Computed values

* Y2PtCu3Ga4 (P-4m2, #115): r2SCAN Y 4d orbital occupancy per atom 2.1, occupied Y 4d band centre relative to EF -2.44 eV, Pt 5d orbital occupancy per atom 9.0, occupied Pt 5d band centre relative to EF -3.70 eV, Cu 3d orbital occupancy per atom 9.7, occupied Cu 3d band centre relative to EF -3.47 eV